compound	case	theory	remark	reaction energy per added molecule (on going from 3.90 to 4.55 per nm², negative if favourable) [eV]	reaction energy per added molecule (on going from 4.55 to 5.47 per nm², negative if favourable) [eV]
bare WC(0001), ending in W	ordered monolayer of the amine C8H19N (R-NH2 → RNH2*, R = octyl)	rev-vdW-DF2	not checked against measurements; a small difference, which magnifies errors	-1.6	-0.9